Simulation summary

Task: estimate the r²SCAN on HSE06 geometries result for substitutional vanadium on the Zn site in B4 zinc oxide (charge +2, spin 1/2, about Cs symmetry, nucleus: Zn with 4 O at 1.93 to 2.09 Å, 3.31 Å from the atom with the most spin, mean of 2 alike) (remark: the isotropic part lacks core polarization).
Answer: isotropic ⁶⁷Zn hyperfine coupling a 7.24 MHz and axial ⁶⁷Zn hyperfine coupling b (A∥ = a + 2b) 0.39 MHz